Simulation summary

La3N2S [P-3m1] by DFT-r2SCAN -> formation energy -1.85 eV/atom
V2O5 [No. 55] by DFT-r2SCAN -> formation energy -2.42 eV/atom; vs experiment: V2O5 (orthorhombic, Pmmn): formation enthalpy -1558 kJ/mol (298 K)
Li4MnFeO6 [No. 5] by r2SCAN+U -> formation energy -2.02 eV/atom
LaTiNbO6 [No. 33] by DFT-r2SCAN -> formation energy -3.40 eV/atom
Ni5PdS8 [No. 216] by DFT-r2SCAN -> formation energy -0.44 eV/atom
NbNi3Si2 [C2/m] by DFT-r2SCAN -> formation energy -0.56 eV/atom
WPt2Ag [No. 123] by DFT-r2SCAN -> formation energy -0.21 eV/atom
Cs3TbEr2S6 [C2/m] by r2SCAN+rVV10 -> formation energy -2.17 eV/atom
Hf2Mn3Al [No. 194] by DFT-r2SCAN -> formation energy -0.29 eV/atom
CuGaI3Cl [No. 1] by r2SCAN+rVV10 -> formation energy -0.61 eV/atom
SrPtSn [No. 189] by DFT-r2SCAN -> formation energy -0.88 eV/atom
CsSnI3 [No. 127] by r2SCAN+rVV10 -> formation energy -1.05 eV/atom
BaFeNpO5 [C2/c] by r2SCAN+U -> formation energy -2.72 eV/atom
Y3Ni2Rh4 [P-1] by DFT-r2SCAN -> formation energy -0.66 eV/atom
PdBiAs2 [No. 12] by DFT-r2SCAN -> formation energy -0.16 eV/atom
Ra2Cu2AmNbO8 [No. 123] by DFT-r2SCAN -> formation energy -2.46 eV/atom
Cs2Mo5O16 [No. 15] by DFT-r2SCAN -> formation energy -2.17 eV/atom
V(CO3)2 [No. 122] by r2SCAN+U -> formation energy -1.72 eV/atom
K2MnIn2O6 [C2/m] by r2SCAN+U -> formation energy -1.89 eV/atom
C24H16F4N2O4 [No. 2] by r2SCAN+rVV10 -> formation energy -0.32 eV/atom
BaMgNiH4 [No. 198] by DFT-r2SCAN -> formation energy -0.50 eV/atom
RbLiPbCl4 [P21/m] by r2SCAN+rVV10 -> formation energy -1.87 eV/atom
K2Tb2ZrS6 [No. 12] by r2SCAN+rVV10 -> formation energy -2.09 eV/atom
Zr2Ru5B2P [No. 127] by DFT-r2SCAN -> formation energy -0.74 eV/atom